First-principles data

r²SCAN gives MoPd2Ge3 (Pmc21) an absorption cross section per unit volume of a small sphere in water from 400 to 700 nm of 10 μm²/μm³ and an absorption cross section per unit volume of a small sphere in water from 700 to 1350 nm of 4.2 μm²/μm³.
r²SCAN gives CaNiGa3 (Cmcm) a wavelength of the dip in R(λ) of 410 nm and a dip reflectivity R_dip of 49 %.
r²SCAN predicts that Ca2Rh4InGe3 (P-4m2) has an elastic shear modulus of 34.8 GPa, a Young modulus of 95.4 GPa, a Poisson ratio (ν) of 0.37, a theoretical density of 7.38 g/cc, a bulk modulus −V(∂P/∂V) of 121 GPa and a universal anisotropy index A^U of 0.38.
r²SCAN predicts that Ba2Au3Zn (Fmmm) has a Drude plasma frequency of 4.05 eV, a root mean square (RMS) electron velocity on the Fermi surface of 4.92 ×10⁵ m/s, a resistivity–mean free path product (ρλ) of 17.2 ×10⁻¹⁶ Ω m², a minimum plasma energy ħω_p of 2.94 eV, a maximum plasma frequency of 4.59 eV and a figure of merit ρλ along the optimal transport axis of 14.3 ×10⁻¹⁶ Ω m².
r²SCAN predicts that Ni5Ga6 (Immm) has a cell volume per atom of 12.6 Å3/atom.
r²SCAN gives Pd7SnSe2 (I4/mmm) a real permittivity ε′ at 633 nm of -5.3 and an Im(ε) at 633 nm of 14.
r²SCAN predicts that CaMn2C2 (I4/mmm) has a n(Mn 3d) per atom summed over filled states of 5.8, an EF-referenced center of mass of the occupied Mn 3d partial DOS of -3.06 eV, a n(C 2p) per atom summed over filled states of 3.6 and an EF-referenced center of mass of the occupied C 2p partial DOS of -4.21 eV.
r²SCAN+rVV10 shifted to the HSE06 gap gives C7H2NBr3 (P21/m) a long-wavelength index of refraction of 1.91, a high-frequency dielectric constant of 3.65, a 589 nm refractive index of 1.98, a birefringence in the long-wavelength limit of 0.578, a birefringence (λ = 589 nm) of 0.664 and a Vd of 17.
r²SCAN+rVV10 predicts that Cs2NaLi2I5 (C2/m) has an average Bader charge of Cs of 0.82 e, an average Bader charge of Na of 0.87 e, an average Bader charge of Li of 0.89 e and an average Bader charge of I of -0.86 e.
r²SCAN+rVV10 gives Sr4N2ICl (R-3m) a DOS effective mass md* of the conduction band of 1.3 mₑ, an electron effective density of states (Nc) at 300 K of 3.6e+19 cm^-3, an energy separation to the next conduction band of 0.49 eV, an effective mass of a hole (m*h) of 13 mₑ, a m*_DOS,h of 26 mₑ and a hole effective density of states (Nv) at 300 K of 3.3e+21 cm^-3.
r²SCAN gives Sr2TaN3 (C2/c) a bulk/shear modulus ratio of 1.85, a speed of longitudinal sound waves of 4.59 km/s, a transverse speed of sound of 2.57 km/s, a vm of 2.86 km/s, a Debye temperature of 327 K and a minimum lattice thermal conductivity κ_min of 0.80 W m-1 K-1.
r²SCAN gives Tl6Si2O7 (P-3) a bulk/shear modulus ratio of 1.66, a speed of longitudinal sound waves of 2.30 km/s, a transverse speed of sound of 1.33 km/s, a vm of 1.47 km/s, a Debye temperature of 157 K and a minimum lattice thermal conductivity κ_min of 0.35 W m-1 K-1.
r²SCAN predicts that Sr2Au6Si3 (P-62m) has a Drude plasma frequency of 4.13 eV, a root mean square (RMS) electron velocity on the Fermi surface of 5.46 ×10⁵ m/s, a resistivity–mean free path product (ρλ) of 18.0 ×10⁻¹⁶ Ω m², a minimum plasma energy ħω_p of 3.53 eV, a maximum plasma frequency of 5.13 eV and a figure of merit ρλ along the optimal transport axis of 12.0 ×10⁻¹⁶ Ω m².
r²SCAN + SOC predicts that HgSc2S4 (Fd-3m) has a valence-band spin-orbit splitting ΔSO of 0.060 eV, a valence-band spin splitting Δv of 0.00 meV, a VB spin-splitting coefficient α of 0.00 eV Å, a CB spin splitting of 0.00 meV and a CB spin-splitting coefficient α of 0.00 eV Å.
r²SCAN gives TiCrGeC (P-3m1) an absorption cross section per unit volume of a small sphere in water from 400 to 700 nm of 12 μm²/μm³ and an absorption cross section per unit volume of a small sphere in water from 700 to 1350 nm of 5.0 μm²/μm³.
r²SCAN+U predicts that K2BiCu3F12 (C2/m) has a computed electronic band gap of 1.46 eV.